Crystal & Symmetry & Case & Method & Result \\
\hline
GeSb$_3$ & R$\bar{3}$m, no. 166 & - & r2SCAN+rVV10 & electronic DOS in a window of about ±0.2 eV centered on the Fermi energy 0.338 states/eV per atom \\
TaWTi$_2$Si$_4$ & Pmm2, no. 25 & - & DFT-PBEsol & electronic DOS in a window of about ±0.2 eV centered on the Fermi energy 0.460 states/eV per atom \\
TiAg & Pm$\bar{3}$m, no. 221 & - & TPSS & electronic DOS in a window of about ±0.2 eV centered on the Fermi energy 0.843 states/eV per atom; mean magnitude of the group velocity on the Fermi surface 3.070 10⁵ m/s; spin polarisation of the electronic states near the Fermi level -0.01 %; highest spin moment of any atom 0.721 μB \\
NiAuPb$_2$ & P$\bar{3}$m1, no. 164 & - & DFT-PBEsol & electronic DOS in a window of about ±0.2 eV centered on the Fermi energy 0.567 states/eV per atom; mean magnitude of the group velocity on the Fermi surface 6.760 10⁵ m/s; G$_{VRH}$ 27.57 GPa; modulus of elasticity (Hill average) 74.55 GPa; C11 109.3 GPa; C12 60.71 GPa \\
VIr & Pmma, no. 51 & keeping the CrIr lattice & DFT-PBEsol & electronic DOS in a window of about ±0.2 eV centered on the Fermi energy 1.227 states/eV per atom; mean magnitude of the group velocity on the Fermi surface 3.037 10⁵ m/s \\
Pb$_2$Ge$_3$C & Imm2, no. 44 & - & DFT-PBEsol & electronic DOS in a window of about ±0.2 eV centered on the Fermi energy 0.363 states/eV per atom \\
Pt$_2$AgIn & P4/mmm, no. 123 & - & DFT (LDA) & electronic DOS in a window of about ±0.2 eV centered on the Fermi energy 0.225 states/eV per atom; mean magnitude of the group velocity on the Fermi surface 5.993 10⁵ m/s; G$_{VRH}$ 70.06 GPa; modulus of elasticity (Hill average) 188.8 GPa; C11 274.9 GPa; C12 152.4 GPa \\
TiMo$_5$ & P4/mmm, no. 123 & - & DFT-r2SCAN & electronic DOS in a window of about ±0.2 eV centered on the Fermi energy 0.502 states/eV per atom; Drude plasma energy ħω_p averaged over directions 6.457 eV; ab-plane unscreened plasma frequency 6.739 eV; c-axis Drude plasma frequency 5.851 eV; ⟨ρλ⟩ (orientational average) 9.114 10⁻¹⁶ Ω m²; in-plane ρλ product 8.550 10⁻¹⁶ Ω m² \\
Ta5Ru & Cmmm & - & HISS & electronic DOS in a window of about ±0.2 eV centered on the Fermi energy 0.711 states/eV per atom \\
Pd$_3$In & Pmmn, no. 59 & - & r2SCAN+rVV10 & electronic DOS in a window of about ±0.2 eV centered on the Fermi energy 0.348 states/eV per atom \\
TiNbNi$_2$Zn$_2$ & P$\bar{3}$m1, no. 164 & - & GAM & electronic DOS in a window of about ±0.2 eV centered on the Fermi energy 0.515 states/eV per atom \\
MnSiAl & P4$_2$/mmc, no. 131 & - & DFT-r2SCAN & electronic DOS in a window of about ±0.2 eV centered on the Fermi energy 0.447 states/eV per atom; spin polarisation of the electronic states near the Fermi level 12.39 %; highest spin moment of any atom 1.961 μB \\